Calculated properties

crystal & space group & theory & remark & result \\
\hline
orthorhombic RhKF$_{5}$ & Imma & r2SCAN & - & volume 16.0 Å³/atom \\
tetragonal ZnCuY$_{2}$ & P4/mmm & r2SCAN & - & permittivity at 633 nm (ε1) -1.1; permittivity at 633 nm (ε2) 12 \\
Rb3LaAc2Te6 & C2/m & r2SCAN+rVV10 shifted to the HSE06 gap & - & refractive index at long wavelengths 2.35; electronic permittivity 5.51; refractive index at 589 nm 2.57; birefringence at long wavelengths 0.123; birefringence at 589 nm 0.195; onset of direct absorption at 1 per μm 2.86 eV \\
orthorhombic GaCu$_{2}$TbSr$_{2}$O$_{7}$ & Ima2 & r2SCAN shifted to the HSE06 gap & - & refractive index at 589 nm (along a) 1.94; refractive index at 589 nm (along b) 2.38; refractive index at 589 nm (along c) 2.36 \\
weberite-type AlZnNa$_{2}$F$_{7}$ & - & r2SCAN & - & gap slope with pressure 35.2 meV/GPa; calculated gap slope with log volume -2.47 eV; calculated least direct gap slope with log volume -2.47 eV; hydrostatic bulk modulus 70.2 GPa \\
BaMgSn2 & Pnma & r2SCAN & - & permittivity at 633 nm (ε1) 13; permittivity at 633 nm (ε2) 21 \\
monoclinic SnP$_{4}$O$_{12}$ & C2/c & HSE06 & - & calculated least direct gap 5.06 eV; calculated band gap with spin-orbit coupling 5.00 eV; calculated least direct gap with spin-orbit coupling 5.06 eV \\
tetragonal Bi$_{2}$ZnCa & P4/nmm & r2SCAN+rVV10 & - & colour CIELAB (L*) 75; colour CIELAB (a*) -3; colour CIELAB (b*) -11; colour CIELAB (C*) 11 \\
monoclinic Au$_{2}$Pd$_{3}$Ti$_{2}$ & C2/m & r2SCAN & metallic, and in good metals electrons carry most of the heat & bulk over shear modulus 3.00; longitudinal sound speed 4.46 km/s; transverse sound speed 2.15 km/s; mean sound speed 2.41 km/s; Debye temperature 286 K; minimum lattice thermal conductivity 0.77 W/(m K) \\
cubic MoO$_{2}$ (molybdenum dioxide) & Fm$\bar{3}$m & r2SCAN+U & - & mean spins with what they induce (Mo) 2 μB \\
Mg2Pd3Cu & P-3m1 & r2SCAN & - & volume 14.6 Å³/atom \\
monoclinic Mn$_{2}$BiSrO$_{6}$ & Cm & r2SCAN+U & - & electrons per atom (filled shells, O 2p) 5.1; band centre from the Fermi level (filled shells, O 2p) -3.47 eV \\
orthorhombic IrRh$_{4}$Mn & Cmmm & r2SCAN & - & plasma frequency 5.57 eV; rms Fermi velocity 4.16 ×10⁵ m/s; resistivity times mean free path 7.26 ×10⁻¹⁶ Ω m²; lowest plasma frequency 4.47 eV; highest plasma frequency 6.07 eV; resistivity times mean free path along best axis 6.33 ×10⁻¹⁶ Ω m² \\
orthorhombic AuHgCsS$_{2}$ & Cmme & r2SCAN+rVV10 & - & formation energy -0.65 eV/atom \\
brownmillerite GaMnSr$_{2}$O$_{5}$ & - & r2SCAN+U & - & distance to the next valence band of its spin 0.30 eV \\
rhombohedral ordered Cs$_{0.625}$Rb$_{0.375}$F & R$\bar{3}$m & r2SCAN & - & distance to the next valence band 0.00 eV \\